First-principles data

the Al$_{0.4375}$In$_{0.5625}$P/GaP$_{0.8125}$As$_{0.1875}$ heterojunction (substrate: In$_{0.4375}$Ga$_{0.5625}$P(001)) was studied in HSE06 + spin-orbit coupling, where its electron barrier from the first layer into the second equals -0.0864 eV, its hole barrier from the first layer into the second equals -0.428 eV, its calculated first layer's gap equals 2.20 eV and its calculated second layer's gap equals 1.69 eV.

Within r2SCAN+rVV10, P42/ncm AuBr(001) on P63/mmc MoS2(0001) is found to have a work of separation of 0.236 J/m², a shortest distance across of 3.30 Å and an interface dipole of -0.0493 eV.

Within HSE06 + spin-orbit coupling, the AlSb$_{0.375}$As$_{0.625}$/In$_{0.1875}$Al$_{0.8125}$As$_{0.625}$Sb$_{0.375}$ heterojunction (substrate: InP(001)) is found to have an electron barrier from the first layer into the second of 0.162 eV, a hole barrier from the first layer into the second of -0.0982 eV, a calculated first layer's gap of 1.52 eV and a calculated second layer's gap of 1.59 eV.

Within r2SCAN+rVV10, cubic YSb(100) grown on orthorhombic YF$_{3}$(010) (remark: this method failed a lab check: work of separation) is found to have a work of separation of 0.615 J/m².

Within r2SCAN+rVV10 with HSE06 band edges, orthorhombic SrGd$_{2}$O$_{4}$(001)/tetragonal BaTiO$_{3}$(110) (remark: 4f levels left out) is found to have a valence offset (film less substrate) of 0.105 eV and a conduction offset (film less substrate) of 1.91 eV.

tetragonal WO$_{3}$(001)/orthorhombic Sb$_{2}$S$_{3}$(100) was studied in r2SCAN+rVV10 with HSE06 band edges, where its valence offset (film less substrate) equals -2.15 eV and its conduction offset (film less substrate) equals -2.27 eV.

Within r2SCAN+rVV10, hexagonal LiO(10$\bar{1}$0) grown on tetragonal ZrO$_{2}$(101) is found to have a work of separation of 0.778 J/m², a shortest distance across of 1.86 Å and an interface dipole of -1.93 eV.

Within r2SCAN+rVV10, Fm-3m TiN(100) on P6/mmm ZrB2(10-11) is found to have a work of separation of 2.33 J/m², a shortest distance across of 2.23 Å and a contact potential of -1.33 eV.

the In$_{0.375}$Al$_{0.375}$Ga$_{0.25}$P$_{0.6875}$Sb$_{0.3125}$/InP heterojunction (substrate: InP(001)) was studied in HSE06 + spin-orbit coupling, where its electron barrier from the first layer into the second equals -0.548 eV, its hole barrier from the first layer into the second equals 0.468 eV, its calculated first layer's gap equals 1.46 eV and its calculated second layer's gap equals 1.38 eV.

Within r2SCAN+rVV10, rock-salt NiO(100) grown on L-Mg$_{2}$NF(001) is found to have a work of separation of 2.29 J/m², a shortest distance across of 2.02 Å and an interface dipole of 0.682 eV.

Cd$_{2}$Sn$_{2}$As$_{3}$N (space group C2) was studied in r2SCAN+rVV10, where its work of adhesion to MgO(001) by r2SCAN+rVV10 equals 0.24 J/m², its energy of the interface with MgO(001) by r2SCAN+rVV10 equals 1.78 J/m² and its wetting ratio with MgO(001) by r2SCAN+rVV10 equals 0.16.

Within r²SCAN, stannite-type CuZn$_{2}$GaS$_{4}$ is found to have a shear modulus of 37 GPa and a Young's modulus of 97 GPa.